First-principles data

zinc-blende gallium phosphide (F-43m), sulfur at the phosphorus position paired with sulfur at the phosphorus position (SP–SP), charge +1, spin 1/2, about C2v symmetry, nucleus: P with 4 Ga at 2.35 to 2.39 Å, 2.39 Å from the atom with the most spin, mean of 2 alike; PBEsol on HSE06 geometries (remark: this charge is never the stable one); net spin within the atom's Voronoi cell 0.056 electrons
w-aluminum nitride, yttrium at the aluminum position paired with carbon at the nitrogen position (YAl–CN), charge 0, spin 1/2, about C3v symmetry, nucleus: C with 3 Al at 1.94 Å and 1 Y at 2.22 Å, part of the defect and with the most spin; r2SCAN on HSE06 geometries; net spin within the atom's Voronoi cell 0.693 electrons
ordered Hf<sub>0.5</sub>Zr<sub>0.5</sub>O<sub>2</sub> (Pc), cobalt at the hafnium position (CoHf), polar orthorhombic phase, Hf and Zr in alternate (001) planes, charge -3, spin 1, about C1 symmetry, nucleus: Co with 3 O at 2.02 to 2.09 Å, part of the defect and with the most spin; DD-PBE0 on HSE06 geometries; net spin within the atom's Voronoi cell 2.032 electrons
tetragonal strontium titanate, technetium at the titanium position (TcTi), charge +2, spin 1/2, about C1 symmetry, nucleus: Ti with 6 O at 1.89 to 2.01 Å, 3.94 Å from the atom with the most spin; DD-PBE0 on HSE06 geometries (remark: some of the distortion may be the host's own); net spin within the atom's Voronoi cell 0.005 electrons
zinc-blende Si<sub>0.5</sub>Ge<sub>0.5</sub>, hydrogen at an interstitial site paired with tin at the germanium position (H<sub>i</sub>–Sn<sub>Ge</sub>), an ordered alloy, charge 0, spin 1/2, about C3v symmetry, nucleus: Ge with 4 Si at 2.39 to 2.41 Å and 1 H at 2.74 Å, 3.88 Å from the atom with the most spin, mean of 3 alike; r2SCAN on HSE06 geometries (remark: this charge is never the stable one; sensitive to the k-mesh); net spin within the atom's Voronoi cell 0.029 electrons
diamond cubic silicon (Fd-3m), titanium at an interstitial site (Ti<sub>i</sub>), charge 0, spin 1, about C3v symmetry, nucleus: Si with 4 Si at 2.33 to 2.41 Å and 1 Ti at 2.47 Å, 2.47 Å from the atom with the most spin, mean of 3 alike; PBEsol on HSE06 geometries (remark: the ground state is unsure); net spin within the atom's Voronoi cell 0.044 electrons
4H-silicon carbide, vanadium at the silicon position paired with phosphorus at the carbon position, 4H polytype, charge +1, spin 1/2, on the quasi-cubic site of C and the quasi-cubic site of Si, about Cs symmetry, nucleus: Si with 4 C at 1.86 to 1.93 Å, 2.69 Å from the atom with the most spin, mean of 2 alike; HSE06; net spin within the atom's Voronoi cell 0.012 electrons; integrated s spin density inside the atomic PAW sphere 0.003 electrons; d-orbital spin population in the atom's PAW sphere 0.004 electrons
monoclinic zirconia, yttrium at the zirconium position paired with tantalum at the zirconium position (YZr–TaZr), charge -1, spin 1/2, about C1 symmetry, nucleus: Zr with 7 O at 2.07 to 2.26 Å, 3.46 Å from the atom with the most spin; DD-PBE0 on HSE06 geometries; net spin within the atom's Voronoi cell 0.015 electrons
anatase (titanium dioxide), nitrogen at the oxygen position paired with nitrogen at the oxygen position (NO–NO), charge -1, spin 1/2, about C1 symmetry, nucleus: Ti with 5 O at 1.92 to 2.00 Å and 1 N at 1.97 Å, 1.97 Å from the atom with the most spin; r2SCAN on HSE06 geometries (remark: this charge is never the stable one); net spin within the atom's Voronoi cell -0.017 electrons
wurtzite gallium nitride (P6<sub>3</sub>mc), phosphorus at the nitrogen position paired with manganese at the gallium position (PN–MnGa), charge 0, spin 2, about C3v symmetry, nucleus: Mn with 3 N at 1.99 Å and 1 P at 2.24 Å, part of the defect and with the most spin; PBEsol on HSE06 geometries; net spin within the atom's Voronoi cell 3.544 electrons
monoclinic hafnium oxide, yttrium at the hafnium position paired with tin at the hafnium position (YHf–SnHf), charge 0, spin 1/2, about C1 symmetry, nucleus: Y with 7 O at 2.15 to 2.39 Å, part of the defect, 4.5 Å from the atom with the most spin; PBEsol on HSE06 geometries; net spin within the atom's Voronoi cell 0.009 electrons
BN (F-43m), Co on B's site, charge -1, spin 3/2, about Td symmetry, nucleus: Co with 4 N at 1.82 Å, part of the defect and with the most spin; HSE06; net spin within the atom's Voronoi cell 2.416 electrons; integrated s spin density inside the atomic PAW sphere 0.009 electrons; integrated p spin density inside the atomic PAW sphere 0.165 electrons; d-orbital spin population in the atom's PAW sphere 2.210 electrons
beta-gallium oxide (C2/m), molybdenum at the gallium position (MoGa), charge +1, spin 1, on the Ga site with 6 O at a mean 2.00 Å, about C1 symmetry, nucleus: Ga with 4 O at 1.82 to 1.87 Å, 3.4 Å from the atom with the most spin; PBEsol on HSE06 geometries; net spin within the atom's Voronoi cell 0.008 electrons
diamond-cubic Ge (Fd-3m), interstitial Mn, at the measured lattice, charge +1, spin 2, about C3v symmetry, nucleus: Ge with 4 Ge at 2.45 Å, 4.91 Å from the atom with the most spin; r2SCAN on HSE06 geometries; net spin within the atom's Voronoi cell 0.003 electrons
A-type lanthanum oxide, chromium at the lanthanum position (CrLa), charge -1, spin 2, about C1 symmetry, nucleus: La with 7 O at 2.34 to 2.80 Å, 4.03 Å from the atom with the most spin; r2SCAN on HSE06 geometries; net spin within the atom's Voronoi cell 0.006 electrons
alpha-quartz SiO2 (P3221), F on O's site next to Zr on Si's site, charge 0, spin 1/2, about C1 symmetry, nucleus: Si with 3 O at 1.61 to 1.62 Å and 1 F at 1.69 Å, 3.01 Å from the atom with the most spin; HSE06 (remark: this charge is never the stable one); net spin within the atom's Voronoi cell 0.171 electrons; integrated s spin density inside the atomic PAW sphere 0.013 electrons; integrated p spin density inside the atomic PAW sphere 0.026 electrons; d-orbital spin population in the atom's PAW sphere 0.017 electrons
orthorhombic disilicon dinitride oxide (Cmc2<sub>1</sub>), scandium at the silicon position (ScSi), charge +1, spin 1, about C1 symmetry, nucleus: Si with 1 O at 1.61 Å and 3 N at 1.71 to 1.76 Å, 1.76 Å from the atom with the most spin; PBEsol on HSE06 geometries; net spin within the atom's Voronoi cell 0.002 electrons
ZrSiO4 (I41/amd), F on O's site, charge 0, spin 1/2, about Cs symmetry, nucleus: Zr with 7 O at 2.12 to 2.34 Å, with the most spin; PBEsol on HSE06 geometries (remark: this charge is never the stable one); net spin within the atom's Voronoi cell 0.501 electrons
c-indium oxide, cobalt at the indium position (CoIn), charge -1, spin 3/2, on the In site with 6 O at a mean 2.19 Å, about C2 symmetry, nucleus: Co with 6 O at 2.09 to 2.24 Å, part of the defect and with the most spin; PBEsol on HSE06 geometries; net spin within the atom's Voronoi cell 2.667 electrons
cubic diamond (carbon), hydrogen at an interstitial site paired with a substitutional magnesium atom (H<sub>i</sub>–Mg<sub>C</sub>), charge 0, spin 1/2, about Cs symmetry, nucleus: Mg with 1 H at 1.56 Å and 10 C at 1.80 to 2.49 Å, part of the defect, 1.8 Å from the atom with the most spin; PBEsol on HSE06 geometries; net spin within the atom's Voronoi cell 0.054 electrons
zinc-blende indium phosphide (F-43m), hydrogen at an interstitial site paired with a phosphorus vacancy defect (H<sub>i</sub>–Vac<sub>P</sub>), charge +1, spin 1/2, about Cs symmetry, nucleus: P with 4 In at 2.56 Å, 6.54 Å from the atom with the most spin; PBEsol on HSE06 geometries (remark: this charge is never the stable one); net spin within the atom's Voronoi cell 0.015 electrons
alpha-alumina, copper at an interstitial site paired with lanthanum at the aluminum position (Cu<sub>i</sub>–La<sub>Al</sub>), charge 0, spin 1/2, about C1 symmetry, nucleus: Cu with 3 O at 1.95 to 2.00 Å and 1 Al at 2.17 Å, part of the defect and with the most spin; DD-PBE0 on HSE06 geometries (remark: this charge is never the stable one); net spin within the atom's Voronoi cell 0.277 electrons
zinc-blende gallium arsenide, vanadium at the gallium position, charge -1, spin 3/2, about C3v symmetry, nucleus: Ga with 4 As at 2.42 to 2.46 Å, 3.93 Å from the atom with the most spin, mean of 3 alike; PBEsol on HSE06 geometries; net spin within the atom's Voronoi cell 0.010 electrons
tetragonal hafnium silicate (I4<sub>1</sub>/amd), iron at the hafnium position (FeHf), charge +1, spin 7/2, about C1 symmetry, nucleus: Hf with 8 O at 2.06 to 2.30 Å, 3.84 Å from the atom with the most spin; HSE06; net spin within the atom's Voronoi cell -0.011 electrons; integrated p spin density inside the atomic PAW sphere -0.001 electrons; d-orbital spin population in the atom's PAW sphere -0.011 electrons
cubic Y2O3 (Ia-3), Al on Y's site, charge +2, spin 1, on the Y site with 6 O at a mean 2.28 Å, about C2 symmetry, nucleus: Y with 6 O at 2.21 to 2.37 Å, 2.32 Å from the atom with the most spin, mean of 2 alike; r2SCAN on HSE06 geometries; net spin within the atom's Voronoi cell -0.007 electrons